Simulation summary

Q: What does HSE06 give for a cobalt substitutional on germanium in rutile GeO2 (P42/mnm) (charge 0, spin 1/2, about D2h symmetry, nucleus: Ge with 6 O at 1.87 to 1.92 Å, 3.42 Å from the atom with the most spin, mean of 4 alike) (remark: the isotropic part lacks core polarization)?
A: The principal ⁷³Ge hyperfine value (smallest in size) is -0.86 MHz, the principal ⁷³Ge hyperfine value (middle in size) is -0.86 MHz and the principal ⁷³Ge hyperfine value (largest in size) is -1.02 MHz.

Task: estimate the HSE06 result for a boron–fluorine defect pair (B(Ge)–F(i)) in zinc blende Si0.5Ge0.5 (an ordered alloy, charge -1, spin 1/2, about Cs symmetry, nucleus: Ge with 1 F at 2.24 Å and 3 Si at 2.35 to 2.36 Å, with the most spin) (remark: this charge is never the stable one; probably depends on the cell's size; the isotropic part lacks core polarization).
Answer: principal ⁷³Ge hyperfine value (smallest in size) -47.4 MHz, principal ⁷³Ge hyperfine value (middle in size) -47.6 MHz and principal ⁷³Ge hyperfine value (largest in size) -97.5 MHz

Task: estimate the HSE06 result for a phosphorus–vacancy defect pair (P(Ge)–V(Ge)) in Ge (at the measured lattice, charge 0, spin 1/2, about Cs symmetry, nucleus: Ge with 4 Ge at 2.44 to 2.47 Å, 4.18 Å from the atom with the most spin, mean of 2 alike) (remark: probably depends on the cell's size; sensitive to the k-mesh; rough, as it's sensitive to the k-mesh; the isotropic part lacks core polarization).
Answer: principal ⁷³Ge hyperfine value (smallest in size) -4.37 MHz, principal ⁷³Ge hyperfine value (middle in size) -4.64 MHz and principal ⁷³Ge hyperfine value (largest in size) -11.9 MHz